clean (111) surface of Cu2O, recoil ejection of Cu from the surface, 4.418 eV primary knock-on atom Cu, 1.23 Å deeper than the outermost atom, 1 Cu–O bond to the slab, directed along the normal toward vacuum, 1.24 nm² cell, 0 K, one simulation by r2SCAN molecular dynamics (remark: may be off, as the trajectory didn't conserve energy well) → force pulling the Cu back (at 15.23 fs) 1.17 eV/Å, force pulling the Cu back (at 31.24 fs) 1.02 eV/Å, force pulling the Cu back (at 45.57 fs) 1.26 eV/Å, force pulling the Cu back (at 63.57 fs) 1.32 eV/Å, force pulling the Cu back (at 84.57 fs) 1.34 eV/Å, force pulling the Cu back (at 108.57 fs) 1.12 eV/Å